Computed values

With rev-vdW-DF2, we obtain for Zr$_{2}$S$_{3}$Se [#156] a density of states N(E) averaged over approximately E$_{F}$ ± 0.2 eV of 0.267 states/eV per atom.
With LDA, we obtain for Hf$_{4}$LiCu [#65] a density of states N(E) averaged over approximately E$_{F}$ ± 0.2 eV of 0.576 states/eV per atom.
With WC, we obtain for L12 TiCo$_{3}$ [#221] (under biaxial strain of -1.5% in the (001) plane) a density of states N(E) averaged over approximately E$_{F}$ ± 0.2 eV of 1.142 states/eV per atom, a Fermi-surface average of v$_{F}$ of 2.372 10⁵ m/s, a spin polarization P close to the Fermi level of -75.36 % and a largest local spin magnetic moment μ$_{spin}$ of 1.162 Bohr magnetons.
Calculations on Hf$_{2}$NiAu [#99] (at the lattice parameters of Ti$_{2}$NiAu) with r2SCAN yield a density of states N(E) averaged over approximately E$_{F}$ ± 0.2 eV of 0.490 states/eV per atom, a Fermi-surface average of v$_{F}$ of 4.667 10⁵ m/s, a polarization-averaged intraband plasma energy of 4.618 eV, a basal-plane Drude plasma energy ħω_p of 4.705 eV, a ħω_p,c of 4.437 eV and a direction-averaged resistivity scaling figure of merit (ρ$_{0λ}$) of 12.24 10⁻¹⁶ Ω m².
Calculations on YTiSb [#129] with PBEsol yield a density of states N(E) averaged over approximately E$_{F}$ ± 0.2 eV of 0.999 states/eV per atom, a Hill shear modulus of 47.54 GPa, a Hill-averaged Young's modulus of 122.0 GPa, a second-order elastic constant C$_{11}$ of 128.6 GPa, a second-order elastic constant C$_{12}$ of 82.71 GPa and a second-order elastic constant C$_{13}$ of 64.35 GPa.
Calculations on Y2IrNi3 [R-3m] with TM yield a density of states N(E) averaged over approximately E$_{F}$ ± 0.2 eV of 0.913 states/eV per atom.
With r2SCAN, we obtain for Ti6Si2P [P-62m] (on the lattice of Ti6Ga2P) a density of states N(E) averaged over approximately E$_{F}$ ± 0.2 eV of 0.453 states/eV per atom.
With r2SCAN, we obtain for luzonite Cu$_{3}$AsS$_{4}$ (+1% uniaxial deformation along [100]) a density of states N(E) averaged over approximately E$_{F}$ ± 0.2 eV of 0.078 states/eV per atom, a strain energy per atom of 0.351 meV per atom and a tension-positive uniaxial stress of 0.596 GPa.
With PBEsol, we obtain for TiNbSiC [P-6m2] a density of states N(E) averaged over approximately E$_{F}$ ± 0.2 eV of 0.517 states/eV per atom, a Hill shear modulus of 86.27 GPa, a Hill-averaged Young's modulus of 226.1 GPa, a second-order elastic constant C$_{11}$ of 258.6 GPa, a second-order elastic constant C$_{12}$ of 159.1 GPa and a second-order elastic constant C$_{13}$ of 162.0 GPa.
Calculations on MoAu$_{2}$ [#227] with HSE06 yield a density of states N(E) averaged over approximately E$_{F}$ ± 0.2 eV of 0.930 states/eV per atom.
With r2SCAN, we obtain for LiRhPdZn [F-43m] a density of states N(E) averaged over approximately E$_{F}$ ± 0.2 eV of 0.490 states/eV per atom and a Fermi-surface average of v$_{F}$ of 5.757 10⁵ m/s.
With HSEsol, we obtain for WMoRu$_{2}$ [#47] a density of states N(E) averaged over approximately E$_{F}$ ± 0.2 eV of 0.728 states/eV per atom and a Fermi-surface average of v$_{F}$ of 7.009 10⁵ m/s.
Calculations on CaPdCu$_{2}$ [#160] with SOGGA yield a density of states N(E) averaged over approximately E$_{F}$ ± 0.2 eV of 0.371 states/eV per atom and a Fermi-surface average of v$_{F}$ of 6.972 10⁵ m/s.
Calculations on L21 HfNi$_{2}$Ga with TPSS yield a density of states N(E) averaged over approximately E$_{F}$ ± 0.2 eV of 0.696 states/eV per atom and a Fermi-surface average of v$_{F}$ of 3.592 10⁵ m/s.
With HSE06, we obtain for Ta$_{2}$Ti$_{2}$GeSi [#99] a density of states N(E) averaged over approximately E$_{F}$ ± 0.2 eV of 0.372 states/eV per atom.
Calculations on Co7In [Fm-3m] (on the lattice of Rh7In) with LDA yield a density of states N(E) averaged over approximately E$_{F}$ ± 0.2 eV of 1.914 states/eV per atom, a spin polarization P close to the Fermi level of -79.39 % and a largest local spin magnetic moment μ$_{spin}$ of 1.803 Bohr magnetons.
Calculations on W$_{2}$CrSi$_{2}$C$_{5}$ [#156] (at the lattice parameters of W$_{2}$HfSi$_{2}$C$_{5}$) with r2SCAN yield a density of states N(E) averaged over approximately E$_{F}$ ± 0.2 eV of 0.354 states/eV per atom, a spin polarization P close to the Fermi level of -23.35 % and a largest local spin magnetic moment μ$_{spin}$ of 2.050 Bohr magnetons.
With r2SCAN, we obtain for Ga2AlAsBi2 [P3m1] a density of states N(E) averaged over approximately E$_{F}$ ± 0.2 eV of 0.064 states/eV per atom.
With AM05, we obtain for L12 PtCu$_{3}$ a density of states N(E) averaged over approximately E$_{F}$ ± 0.2 eV of 0.457 states/eV per atom and a Fermi-surface average of v$_{F}$ of 5.876 10⁵ m/s.
Calculations on NiZn$_{2}$Si [#119] (at the lattice parameters of NiCu$_{2}$Si) with r2SCAN yield a density of states N(E) averaged over approximately E$_{F}$ ± 0.2 eV of 0.421 states/eV per atom, a Fermi-surface average of v$_{F}$ of 5.447 10⁵ m/s and a largest local spin magnetic moment μ$_{spin}$ of 0.000 Bohr magnetons.
With LDA, we obtain for Ba$_{2}$CoAuN [#123] a density of states N(E) averaged over approximately E$_{F}$ ± 0.2 eV of 0.434 states/eV per atom.
Calculations on MgLuAu2Zn2 [No. 164] (at the lattice parameters of MgLaAu2Zn2) with HSE12 yield a density of states N(E) averaged over approximately E$_{F}$ ± 0.2 eV of 0.340 states/eV per atom.
Calculations on TaCoGe [P4/nmm] (+1.5% uniaxial strain along [001]) with r2SCAN yield a density of states N(E) averaged over approximately E$_{F}$ ± 0.2 eV of 0.396 states/eV per atom, a strain energy per atom of 2.884 meV per atom and a tension-positive uniaxial stress of 4.388 GPa.
Calculations on Ti2GaAl [Fm-3m] (on the lattice of Sc2GaAl) with HSE06 yield a density of states N(E) averaged over approximately E$_{F}$ ± 0.2 eV of 0.695 states/eV per atom, a spin polarization P close to the Fermi level of 53.53 % and a largest local spin magnetic moment μ$_{spin}$ of 0.869 Bohr magnetons.
With PBEsol, we obtain for Cu$_{2}$ZnPbSe$_{4}$ [#82] a density of states N(E) averaged over approximately E$_{F}$ ± 0.2 eV of 0.316 states/eV per atom.
Calculations on Zr$_{2}$MoAu [#225] (at the lattice parameters of Ti$_{2}$MoAu) with PBEsol+SOC yield a density of states N(E) averaged over approximately E$_{F}$ ± 0.2 eV of 0.684 states/eV per atom and a Fermi-surface average of v$_{F}$ of 4.338 10⁵ m/s.
With r2SCAN-L, we obtain for TiNiCu [#107] a density of states N(E) averaged over approximately E$_{F}$ ± 0.2 eV of 0.465 states/eV per atom and a Fermi-surface average of v$_{F}$ of 3.579 10⁵ m/s.
Calculations on YAu$_{2}$Si$_{2}$ [#139] ([110]–[001] shear strain: +6.75%) with HSE06 yield a density of states N(E) averaged over approximately E$_{F}$ ± 0.2 eV of 0.203 states/eV per atom, a strain energy per atom of 18.77 meV per atom and a τ$_{shear}$ of 4.812 GPa.
With r2SCAN, we obtain for PdCu$_{2}$ [#12] (-1.2% uniaxial deformation along [100]) a density of states N(E) averaged over approximately E$_{F}$ ± 0.2 eV of 0.299 states/eV per atom, a strain energy per atom of 0.340 meV per atom and a tension-positive uniaxial stress of -0.880 GPa.
With r2SCAN+rVV10, we obtain for RuNi [#156] a density of states N(E) averaged over approximately E$_{F}$ ± 0.2 eV of 1.403 states/eV per atom.
With r2SCAN, we obtain for GeSi$_{6}$C [#111] (at the lattice parameters of SnSi$_{6}$C) a density of states N(E) averaged over approximately E$_{F}$ ± 0.2 eV of 0.041 states/eV per atom.
With HSE06, we obtain for IrSnTe$_{4}$ [#12] a density of states N(E) averaged over approximately E$_{F}$ ± 0.2 eV of 0.355 states/eV per atom.